First-principles data

Formula; Space group; Case; Functional; Remark; Result
Co1 Ta5 W4; P4/mmm; -; DFT (r2SCAN); -; average DOS within approximately ±0.2 eV of the Fermi level 0.626 states/eV per atom
Al7 Cu2 Pt5; Cmmm; -2.4% biaxial strain in the (001) plane; DFT (r2SCAN); -; V/N 13.8 Å³ per atom
Au1 Cu1 Sn8; C222; -0.8% biaxial strain in the (010) plane; DFT (r2SCAN); doubtful; average DOS within approximately ±0.2 eV of the Fermi level 0.408 states/eV per atom
Ni1 Os2 Pd1 Sn4 Ta4; I4̄; +3% biaxial strain in the (001) plane; PET-OMat-S+D3(BJ) (machine-learned potential); -; V/N 19.9 Å³ per atom
Ac1 Br1 Fe1 O6; P312; on the lattice of AcFeO6I; DFT (r2SCAN); doubtful: the run may have ended in a false, metastable or unconverged electronic or spin state; "average DOS within approximately ±0.2 eV of the Fermi level 0.438 states/eV per atom; spin polarization near the Fermi level -11.35 %; max. atomic spin moment ms 2.594 Bohr magnetons"
S1 Sb2 Te2; Cm; -; DFT (LDA); -; electron effective mass m* 0.15 m_0
NbMoSi3C5; P3m1; -; SevenNet-l3i5 (machine-learned potential); -; lowest optical phonon frequency at Γ (imaginary shown as negative) 36.51 cm^-1
In3CdBi; P21/m; -; DFT (PBEsol); doubtful; average DOS within approximately ±0.2 eV of the Fermi level 0.439 states/eV per atom
Fe1 Mn2 Pd2 Pt1; P4mm; on the lattice of Mn2FePtNi2; WC; -; magnetization M 1.81 μ_B/atom
C3 Mo2 Zr2; R3̄m; -; hybrid DFT (HSE06); -; computed band gap Eg 0.00 eV
disodium chromate; R3̄; -1% biaxial strain in the (0001) plane; DFT (PBEsol); -; computed band gap Eg 2.93 eV
S4 Sn1 Te1; P2/m; +1.5% shear strain between [100] and [010]; HSE06+D3; doubtful; hole conductivity effective mass (directional harmonic mean) 0.643 m_0
carbon ditelluride; P4₂/mnm; -; evGW0@r2SCAN; -; computed min. direct gap 3.007 eV
Bi1 Ge1 Rb1; P6₃mc; -; DFT (PBEsol); -; "shear modulus (VRH average) 13.41 GPa; isotropic Young's modulus in the Voigt–Reuss–Hill (VRH) scheme 34.05 GPa; C11 45.95 GPa; C12 20.96 GPa; C13 12.90 GPa; C33 38.57 GPa"
Hf3 Mg1 N4; I4/mmm; -; MACE-MPA-0 (machine-learned potential); -; V/N 11.3 Å³ per atom
As1 Br1 Ca3 Cl2; P4/mmm; -; DFT (PBEsol); -; "C13 12.89 GPa; C33 99.48 GPa; C44 19.31 GPa; isotropic Poisson ratio (VRH) 0.233; polycrystalline longitudinal elastic wave velocity vl 4.982 km/s; transverse acoustic velocity vT in polycrystalline form 2.941 km/s"
Ge1 O5 Pb3; P4̄3m; -; DFT (LDA); -; hole conductivity effective mass (directional harmonic mean) 0.709 m_0
Hg1 Li1 Rb1 Te2; I4̄m2; -; DFT (PBEsol); -; "ρ 5.845 g/cm3; average nearest-neighbor distance 3.047 Å; lattice parameter a 4.549 Å; cell length c 15.05 Å; average distance from the Rb site to its 8 nearest neighbors 3.805 Å"
Ba1 O6 Rh1 S1; P312; +2.25% shear strain between [0001] and [11-20]; hybrid DFT (HSE06); -; magnetization M 0.11 μ_B/atom
Au2 In1 Pd7 Sn2; Cm; at 10 GPa; DFT (r2SCAN); -; average DOS within approximately ±0.4 eV of the Fermi level 0.369 states/eV per atom
Co2 Fe1 Ni1 S6; R3; +1.5% uniaxial strain along [0001]; DFT (PBEsol); -; V/N 13.6 Å³ per atom
Se2 Sn1 Sr1; P4/mmm; -; DFT (PBEsol); -; V/N 28.1 Å³ per atom
G-phase MnAl₁₂; -; +1.5% biaxial strain in the (001) plane, other dimensions held; LAK; -; average DOS within approximately ±0.4 eV of the Fermi level 0.271 states/eV per atom
Mn2 Ni1 O6 Rb4; C2/m; -; PBE+U; -; "lattice parameter a 9.723 Å; b-axis lattice constant 6.474 Å; cell length c 8.207 Å; angle between the a and c axes of the conventional cell 92.00 °"
S4 V5; I4/m; +1.2% biaxial strain in the (100) plane; DFT (PBEsol); -; "average DOS within approximately ±0.2 eV of the Fermi level 0.644 states/eV per atom; total energy per atom referenced to zero strain 2.648 meV atom⁻¹; mean in-plane stress σ∥ (positive = tensile) 2.721 GPa"
Mn1 Ni1 P2 Y1; I4̄m2; -; SCAN+rVV10; -; average DOS within approximately ±0.2 eV of the Fermi level 0.581 states/eV per atom
B4 Fe1 Ni7; Cmm2; -; hybrid DFT (HSE06); doubtful; lowest optical phonon frequency at Γ (imaginary shown as negative) 96.27 cm^-1
tin carbide; P3m1; -; HSE06@PBE; -; computed min. direct gap 1.624 eV
Cu3 O2 Pb1 Se2; Fmm2; -; SevenNet-l3i5 (machine-learned potential); -; formation energy from the elements -0.37 eV atom⁻¹
CoI3; C2/m; -; r2SCAN+rVV10; -; "lattice parameter a 6.653 Å; b-axis lattice constant 11.51 Å; cell length c 6.810 Å; ρ 5.870 g/cm3; average nearest-neighbor distance 2.591 Å; angle between the a and c axes of the conventional cell 107.5 °"
ordered Al₀.₆₂₅Ga₀.₃₇₅N; C222; -; hybrid DFT (HSE06); doubtful; hole conductivity effective mass (directional harmonic mean) 0.575 m_0
Ag1 Au5 Hf4 Pd2; I4mm; I4mm order with 50% unlike pairs; DFT (r2SCAN); -; V/N 17.8 Å³ per atom